r²SCAN on HSE06 geometries run on gallium arsenide, carbon-vacancy pair (C_{As}–V_{As}), charge -1, spin 1/2, about C1 symmetry, nucleus: Ga with 3 As at 2.50 to 2.65 Å and 1 Ga at 2.84 Å, 3.51 Å from the atom with the most spin (remark: this charge is never the stable one) finished: atomic spin population (Voronoi partitioning) = 0.040 electrons